DFT results

[HSE] FeCo4Al3 (P4/mmm) (remark: doubtful: it includes the strain energy of another functional's geometry): formation energy = -0.5 eV per atom
[SevenNet-l3i5 (machine-learned potential)] MgCd3SeTe3 (P3m1), neutral fluorine interstitial defect, 32-atom supercell, referenced to the pure elements: formation energy = -3.2 eV
[GGA-PBEsol] In2Ga5Sb7 (P1), neutral Ga-on-In antisite (site 1 of 2), 28-atom cell, from the pure elements: formation energy = -0.1 eV
[HSEsol] KHSe3 (P-1), (001) slab, 12.6 Å slab: electron affinity = 3.6 eV
[BEEF-vdW] Rh5PtAl6 (C2/m), lead substituting for aluminum (next to 6 Al, 2 Pt and 6 Rh), sublattice concentration 1/18: density of states within about 0.4 eV of the Fermi level = 0.325 states/eV per atom
[HSE] Hf2TiS5Se, neutral sulfur-site vacancy (site 3 of 5) in a sheet, 27-atom supercell, referenced to the pure elements (remark: doubtful: it includes the strain energy of another functional's geometry): formation energy = 3.0 eV
[HSE] MgAu4Zn2Al (R-3m), (10-10) surface, 6.5 Å film (remark: doubtful: it includes the strain energy of another functional's geometry): surface energy = 1.0 J/m²
[rev-vdW-DF2] MgYCu4 (F-43m): density of states within about 0.4 eV of the Fermi level = 0.452 states/eV per atom
[r²SCAN] Ru2CuAl3 (Pmma), (100) surface, 10.4 Å film: surface energy = 2.1 J/m²
[mTASK] monoclinic Cu2SiS3, vanadium substituting for silicon, 25% V doping: net spin moment of the cell = 1 μB, largest spin moment on one atom = 1.889 μB
[GGA-PBEsol] Cd5Zn3S6Te2 (R3m), neutral sulfur-site vacancy (site 5 of 6), 48 atoms per supercell (remark: doubtful): net spin moment of the cell = 0.222 μB, largest spin moment on one atom = 0.016 μB
[LAK] KB3H8 (Cmcm), neutral K vacancy, 72-atom cell: computed widest gap near the Fermi level = 6.130 eV, computed gap between filled and empty levels = 0.000 eV
[HSE] Ti5Hf2C2N5 (C2/m): density of states within about 0.4 eV of the Fermi level = 0.263 states/eV per atom
[HSE] CaPd3S4 (Pm-3n), P substituting for S, 1 in 16 (remark: doubtful: the moment doesn't fit the electron count, so bands are partly filled on this k-mesh): computed gap between filled and empty levels = 0.000 eV, net spin moment of the cell = 0.750 μB, largest spin moment on one atom = 0.273 μB
[HSE] Al4P2AsSb (P3m1): computed widest gap near the Fermi level = 1.074 eV, computed gap between filled and empty levels = 1.074 eV
[SCAN+rVV10] VTe4 (Cccm), neutral tellurium-site vacancy, 30 atoms per supercell (remark: doubtful: the moment doesn't fit the electron count, so bands are partly filled on this k-mesh): computed gap between filled and empty levels = 0.000 eV
[r²SCAN] CaRuO3 (P6322), sodium substituting for calcium, sublattice concentration 1/6: substitution energy = 3.5 eV
[HSE] LaPd7As2 (I4/mmm), (100) slab, 6.2 Å slab: computed band gap = 0.0 eV
[HSE] Li3PSSe3 (Cm) (remark: doubtful): mean electron effective mass = 1.01 electron masses
[HSEsol] MnFe4 (Fmmm): net magnetic moment = 2.5 μB per atom
[r²SCAN] NiAuSn4 (P21/c), (001) slab, 13.2 Å slab (remark: doubtful): density of states within about 0.2 eV of the Fermi level = 0.522 states/eV per atom
[AM05] MgSc2Au4In (R-3m), (11-20) slab, 7.0 Å slab: density of states within about 0.2 eV of the Fermi level = 0.566 states/eV per atom
[HSE] Zn2SiO4 (R-3): mean electron effective mass = 0.39 electron masses
[DFT-LDA] PtAu (Cmmm): computed band gap = 0.0 eV [expt.: Au0.5Pt0.5 (alloy): band gap = 0 eV (metallic, no gap)]
[PET-OMAD-S (machine-learned potential)] YScTa2Ir4SbP3 (Pm): bulk modulus = 155 GPa
[HSE] BaCaCdPBi (Cmc21): computed band gap = 0.9 eV
[GGA-PBEsol] MnCo4Ni4, (100)-oriented film, thickness: approx. 11 Å, indexing: ordered cell, substitution: Pd for outermost Ni: mean distance to the nearest neighbour = 2.395 Å, height between the outermost atoms = 10.28 Å, distance from a replaced site to the nearest atom of the rest of the film = 2.418 Å
[HSE] SrPdSb (P63/mmc), (11-20) surface, 6.7 Å film (remark: doubtful: it includes the strain energy of another functional's geometry): surface energy = 0.9 J/m²
[GGA-PBEsol] In5GaP6 (P3m1), neutral gallium-on-phosphorus antisite defect (site 1 of 6), 36 atoms per supercell: computed gap between filled and empty levels = 0.000 eV
[GGA-PBEsol] Zr2O (P42/mnm), (001) surface, 4.9 Å film: surface energy = 1.9 J/m²
[GGA-PBEsol] ScAl2B3N6 (P31m): highest zone-centre vibration of the computed cell = 1052 cm⁻¹
[HSE] Sc3ZnAl2 (P4/mmm), lithium substituting for zinc, sublattice concentration 1/4: density of states within about 0.4 eV of the Fermi level = 0.400 states/eV per atom